PBEsol on r²SCAN+rVV10 geometries predicts that perovskite CaTiO3 with 1 Sr for Ca and 1 Hf for Ti in 8 formula units (one quasi-random cell, stress-free, space group P1, pseudocubic axes a ≤ b ≤ c) (remark: not checked against measurements) has an average a-axis dynamical effective charge of calcium of 2.43 e, an average Ca Born charge Z* parallel to b of 2.44 e, an average Born effective charge of Ca along the c axis of 2.49 e, an average a-axis dynamical effective charge of strontium of 2.45 e, an average Sr Born charge Z* parallel to b of 2.63 e and an average Born effective charge of Sr along the c axis of 2.34 e.